Computed values

With DFT (r2SCAN), we obtain for MnFePd3Ni3 (Amm2) (+3% biaxial strain in the (001) plane) a DOS within ~0.2 eV of EF of 0.566 states/eV per atom, a spin polarisation near the Fermi level of -51.86 % and a maximum site-projected spin moment of 3.944 μB.
Calculations on C15 ScAl2 (Fd-3m) with DFT-PBE yield a DOS within ~0.2 eV of EF of 0.602 states/eV per atom.
With DFT (r2SCAN), we obtain for hexagonal AuCo2Sn (P-6m2) a DOS within ~0.2 eV of EF of 0.554 states/eV per atom, a mean carrier speed at the Fermi energy of 3.939 10⁵ m/s, a spin polarisation near the Fermi level of -35.43 % and a maximum site-projected spin moment of 1.527 μB.
Calculations on tetragonal LaRhGe3 (I4mm) with DFT-PBEsol yield a DOS within ~0.2 eV of EF of 0.328 states/eV per atom, a direction-averaged ωp of 3.925 eV, a basal-plane Drude plasma energy ħω_p of 3.917 eV, a Drude plasma frequency for light polarized along c of 3.941 eV, a (ρλ)_avg over directions of 19.65 10⁻¹⁶ Ω m² and a ρ0λ within the basal plane of 20.15 10⁻¹⁶ Ω m².
With DFT (r2SCAN), we obtain for CsCl-type AuLi a DOS within ~0.2 eV of EF of 0.220 states/eV per atom, an elastic tensor component C11 of 57.46 GPa, an elastic tensor component C12 of 64.17 GPa and an elastic tensor component C44 of 42.14 GPa.
With revPBE, we obtain for hexagonal WMoSb2 (P-6m2) a DOS within ~0.2 eV of EF of 0.520 states/eV per atom and a mean carrier speed at the Fermi energy of 4.934 10⁵ m/s.
Calculations on trigonal Nb2S3Se (P3m1) with PBE+D3(BJ) yield a DOS within ~0.2 eV of EF of 0.882 states/eV per atom, a G_Hill of 18.48 GPa, an E_VRH of 49.86 GPa, an elastic tensor component C11 of 171.1 GPa, an elastic tensor component C12 of 60.00 GPa and an elastic tensor component C13 of 13.29 GPa.
Calculations on cubic YGa3 (Pm-3m) with DFT-PBEsol yield a DOS within ~0.2 eV of EF of 0.402 states/eV per atom.
With DFT (LDA), we obtain for hexagonal ZrWSn2S4 (P-6m2) (+2.25% (0001) biaxial strain, out-of-plane dimension fixed) a DOS within ~0.2 eV of EF of 0.348 states/eV per atom.
Calculations on tetragonal Nb2Se5 (I4/mmm) (at 2 GPa) with DFT-PBEsol yield a DOS within ~0.2 eV of EF of 0.501 states/eV per atom.
With DFT (LDA), we obtain for IrCo2 (P-3m1) (remark: not the ground state) a DOS within ~0.2 eV of EF of 1.414 states/eV per atom, a mean carrier speed at the Fermi energy of 3.119 10⁵ m/s, a spin polarisation near the Fermi level of -10.35 % and a maximum site-projected spin moment of 1.351 μB.
With DFT-PBE, we obtain for orthorhombic AuCuSn2 (Pnnm) (uniaxially strained by -2% along [010]) a DOS within ~0.2 eV of EF of 0.327 states/eV per atom, an energy difference ΔE with respect to the unstrained lattice of 1.387 meV atom⁻¹ and an axial stress under uniaxial loading (tensile positive) of -1.253 GPa.
With DFT-PBE, we obtain for hexagonal Ru4SiGe (P-6m2) a DOS within ~0.2 eV of EF of 1.357 states/eV per atom, a spin polarisation near the Fermi level of -18.28 % and a maximum site-projected spin moment of 0.342 μB.
With vdW-DF-cx, we obtain for monoclinic PbWSe4 (P2/m) (same cell size and shape as SnWSe4) a DOS within ~0.2 eV of EF of 0.336 states/eV per atom.
Calculations on rock-salt silicon carbide (uniaxially strained by +3.6% along [111]) with revPBE yield a DOS within ~0.2 eV of EF of 0.160 states/eV per atom and a mean carrier speed at the Fermi energy of 5.847 10⁵ m/s.
Calculations on orthorhombic MnPtNi2 (Pmm2) (+2% (001) biaxial strain, out-of-plane dimension fixed) with DFT-PBEsol yield a DOS within ~0.2 eV of EF of 1.009 states/eV per atom, a mean carrier speed at the Fermi energy of 2.518 10⁵ m/s, a spin polarisation near the Fermi level of -29.69 %, a maximum site-projected spin moment of 3.565 μB, an energy difference ΔE with respect to the unstrained lattice of 11.90 meV atom⁻¹ and a direction-averaged in-plane stress σip (positive for tension) of 7.864 GPa.
Calculations on orthorhombic CoAuGe2 (Pmn21) with DFT-PBE yield a DOS within ~0.2 eV of EF of 0.429 states/eV per atom.
With DFT-PBEsol, we obtain for orthorhombic TaWCN (Pmm2) a DOS within ~0.2 eV of EF of 0.094 states/eV per atom.
Calculations on tetragonal Sr2HfRuO6 (I4/m) (uniaxially strained by +0.8% along [100]) with RPBE yield a DOS within ~0.2 eV of EF of 0.292 states/eV per atom, a spin polarisation near the Fermi level of -99.41 %, a maximum site-projected spin moment of 1.376 μB, an energy difference ΔE with respect to the unstrained lattice of 0.499 meV atom⁻¹ and an axial stress under uniaxial loading (tensile positive) of 1.498 GPa.
Calculations on GaAlNAs (P3m1) (on the lattice of GaAlNP) with DFT-PBE (remark: doubtful) yield a DOS within ~0.2 eV of EF of 0.124 states/eV per atom.
Calculations on WC-type niobium nitride (P-6m2) (+3% (0001) biaxial strain) with optB88-vdW yield a DOS within ~0.2 eV of EF of 0.138 states/eV per atom.
With DFT (r2SCAN), we obtain for TiAgAl2 (P4/mmm) (at 6 GPa) a DOS within ~0.2 eV of EF of 0.449 states/eV per atom and a mean carrier speed at the Fermi energy of 4.933 10⁵ m/s.
With DFT (r2SCAN), we obtain for hexagonal Cd2Na (P63/mmc) (at 6 GPa) a DOS within ~0.2 eV of EF of 0.281 states/eV per atom.
With DFT-PBE, we obtain for cubic PtPdSi (F-43m) (same cell size and shape as PtNiSi) a DOS within ~0.2 eV of EF of 0.426 states/eV per atom and a mean carrier speed at the Fermi energy of 6.631 10⁵ m/s.